Simulation summary

| formula | space group | theory | remark | mean electron effective mass [electron masses] |
|---|---|---|---|---|
| AlHgRbF₆ | P312, trigonal | HISS+SOC | - | 0.81 |
| InLaS₃ | Pnma, orthorhombic | mBEEF | - | 1.33 |
| ordered Sr₀.₅Ca₀.₅O | R3̄m, rhombohedral | WC | - | 0.54 |
| BeRbP | P6₃/mmc, hexagonal | PBEsol | - | 0.33 |
| CuAgCdSnS2Se2 | P1 | r2SCAN+D3(BJ) | doubtful: the gap is so narrow that the bands may be inverted | 0.05 |
| Cd₄ZnBeTe₆ | Cm, monoclinic | HSE12s+SOC | - | 0.12 |
| Bi₄S₄Br₂ICl | Fmm2, orthorhombic | r2SCAN+D4+SOC | doubtful | 0.30 |
| BeSeO₄ | I4̄, tetragonal | r2SCAN | - | 0.75 |
| AuBa₂O₂Br | R3̄m, rhombohedral | r2SCAN | - | 0.65 |
| YFrSe₂ | R3̄m, rhombohedral | MS0 | - | 0.48 |
| K2Li2HfSe4 | C2/m | WC | doubtful | 0.40 |
| CIn₄Cl₆O | R3m, rhombohedral | rVV10 | - | 0.86 |
| ScLiBr₄ | P2/m, monoclinic | optB88-vdW | doubtful | 1.28 |
| Hg₂Pb₅S₆Se | Imm2, orthorhombic | mTASK | - | 0.97 |
| Ga₄Al₄P₃As₄Sb | Pm, monoclinic | PBEsol+D3 | - | 0.15 |
| NaBrF₂ | P6₃/mmc, hexagonal | PBEsol | - | 0.81 |
| ZnCdSi₂SbP₃ | P1, triclinic | LDA | - | 0.30 |
| PtTeO₄ | I4̄, tetragonal | mBJ | - | 0.65 |
| Pb2CdSnSe4 | R-3m | BEEF-vdW | - | 0.14 |
| YRb₃Cl₆ | R3̄, rhombohedral | r2SCAN+rVV10 | - | 0.60 |
| Zn₂MgSSeTe | P1, triclinic | rMS-RPBEl | - | 0.17 |
| ScBi₃Se₃Te₃ | R3m, rhombohedral | r2SCAN+rVV10 | - | 0.26 |
| Zn₃BeSeTe₃ | Amm2, orthorhombic | r2SCAN | - | 0.15 |
| Sr2HfSe4 | I4/mmm | OFR2 | - | 0.22 |
| GaAl₃Cd₄As₄O₄ | P1, triclinic | PBEsol | doubtful: the gap is so narrow that the bands may be inverted | 0.07 |
| BaCaH2O2At2 | Cm | r2SCAN+D3(BJ) | - | 0.28 |
| CdPb₃S₄ | C2/m, monoclinic | LDA | doubtful | 0.22 |
| MoPb₂CaO₆ | C2/m, monoclinic | MS-PBEl | - | 0.85 |
| GaIn₄PAs₄ | R3m, rhombohedral | HISS | - | 0.06 |
| Zn₃HgBeS₅ | R3m, rhombohedral | SG4 | - | 0.19 |
| YSi₂NbO₈ | I4̄m2, tetragonal | PBEsol | doubtful | 2.16 |
| InTl₇S₄ | P3m1, trigonal | LDA | doubtful: the gap is so narrow that the bands may be inverted | 0.23 |